Computed values

Ti(C$_{2}$H$_{5}$)I$_{3}$ on Al-terminated γ-TiAl(110)
functional: RPBE//rev-vdW-DF2
remark: the same calculation in rev-vdW-DF2 missed its lab check
formation energy (against Ti(s), CH4(g), HI(g) and H2(g)): -2.59 eV

a free-standing (0001) film of 4 cation layers cut from hexagonal (P-3m1) La2O3, indexed on a 3.9 × 3.9 × 6.1 Å cell, 2×2 cell, with 3 H2O taken up on each face per 53 Å² cell
functional: r²SCAN+rVV10
remark: not checked against measurements; the film left that phase as it relaxed, and what it became depends on the search; the phase may yet survive in DFT
mean bond length in cation layer 1 (counted from the surface, mean of both faces): 2.500 Å
mean bond length in cation layer 2 (counted from the surface, mean of both faces): 2.442 Å

CH$_{3}$CO* on Mo(321)
functional: rev-vdW-DF2
shortest bond from adsorbate C to surface Mo: 2.11 Å
shortest bond from adsorbate O to surface Mo: 2.12 Å
C-H bond length within the adsorbate: 1.10 Å
C-C bond length within the adsorbate: 1.51 Å
C-O bond length within the adsorbate: 1.39 Å

gaseous AlH2(NCO)⁻, doublet, anion of: dihydrido(isocyanato)aluminium
functional: ωB97X-D3(BJ)
zero-point energy: 0.685 eV
lowest harmonic wavenumber: 62 cm-1
highest harmonic wavenumber: 2346 cm-1

TaCl$_{2}$Br⁻(g) → TaCl$_{2}$⁻(g) + Br(g)
functional: ωB97M-V//ωB97X-D3(BJ)
remark: not checked against measurements; a ground state's spin is unsure
dissociation energy at 0 K: 3.87 eV

beta-Si3N4 [P63/m], Re on Si's site, net spin 1 μB at charge -2 and 0 μB at charge -3
functional: DD-r²SCAN
remark: one charge is never the lowest (negative U); such values missed their lab check
relaxation energy (charge -2, from the geometry of charge -3): 0.86 eV
Huang Rhys factor (charge -2, from the geometry of charge -3): 20
effective phonon energy (charge -2, along the -2/-3 configuration coordinate): 35 meV
relaxation energy (charge -3, from the geometry of charge -2): 0.85 eV
Huang Rhys factor (charge -3, from the geometry of charge -2): 20
effective phonon energy (charge -3, along the -2/-3 configuration coordinate): 35 meV

anatase TiO$_{2}$:Te (3 Te_Ti per 8 f.u.), one quasi-random cell, stress-free, space group P1, the ideal anatase cell's axes a ≤ b, single domain at 0 K and fixed strain
functional: r²SCAN+rVV10 with PBEsol's Born charges and ε∞
remark: this method missed its lab check; the anatase cell is partly reconstructed; the cell is polar, so this may be a frozen ferroelectric's response
lowest principal static permittivity: 20.0
middle principal static permittivity: 26.6
highest principal static permittivity: 51.6

the gas-phase dissociation TaCl3I → TaCl2I + Cl
functional: ωB97M-V//ωB97X-D3(BJ)
remark: not checked against measurements; a ground state's spin is unsure
bond dissociation energy at 0 K: 4.42 eV